Task: estimate the HSE06 ΔSCF on r2SCAN+rVV10 geometries result for a C atom (in C12H30HfN3; bonded to 2 H, N and C; one of 6 alike) of the adsorbed product of the step O-H* + Hf(NEt2)4 → O-Hf(NEt2)3* + HNEt2 on α-cristobalite SiO2(101) surface with 4.9 single silanol groups per nm² (coverage 0.61 per nm²) (remark: not checked against measurements; the product may have lower forms).
Answer: core-level C 1s binding-energy shift (relative to C bonded to 2 H, N and C in gaseous Hf(NEt2)4) -0.08 eV